DFT results

| compound | space group | system | theory | high-frequency dielectric constant used as input to AMSET |
|---|---|---|---|---|
| Cu4TiTeSe3 | R3m | temperature: 300, bands: hse06, carriers: electrons, doping: 19 | perturbation theory (r2SCAN) | 10.1 |